- As2SeS2 [R-3m]: r2SCAN with spin–orbit coupling (remark: The undoped crystal's own electrons and holes change the coefficient by 10 μV/K or more up to 10¹⁹ per cm³ at 900 K, and the second set's often at heavier doping and lower temperature too. Those values hang on the gap, and on giving electrons and holes the same relaxation time. r2SCAN usually makes a gap too narrow. HSE06 gives these bands a gap of 1.16 eV) undoped Seebeck coefficient with scattering by density of states (600 K) -582 μV/K, undoped Seebeck coefficient with scattering by density of states (900 K) -370 μV/K
- CoPd2 [I4/mmm]: PBEsol resistivity at 300 K 3.1 μΩ cm